transition-state theory on r2SCAN+rVV10 run on bare Ru(0001) slab, reaction CoCp2 → Co(C5H5)* + C5H5* (CoCp2 = bis(cyclopentadienyl)cobalt) at a full inhibitor layer of butanethiol (bound by BuSH → C4H9S* + ½ H2; 5.7 per nm²), less one molecule per cell,, 10 Pa gas pressure, 1.57 nm² cell (remark: not checked against measurements; an upper limit; from a constrained structure, not a true saddle; the true top may be higher; with estimated vibrations) finished: log10 of the frequency factor for reaction of the adsorbed molecule in s⁻¹ at 250 °C = 11.3, log10 of the surface reaction rate constant relative to the adsorbed state, k in s⁻¹, T = 250 °C = -1.4